First-principles data

baddeleyite (ZrO2), oxygen-site carbon complexed with zirconium-site niobium (C_O–Nb_Zr), charge 0, spin 1/2, on the O site with 4 Zr at a mean 2.21 Å, about C1 symmetry, nucleus: Nb with 6 O at 1.94 to 2.33 Å and 1 C at 2.01 Å, part of the defect, 2.01 Å from the atom with the most spin by DD-PBE0 on HSE06 geometries (remark: not checked against measurements; this charge is never the stable one) -> CQ(⁹³Nb) 95.7 MHz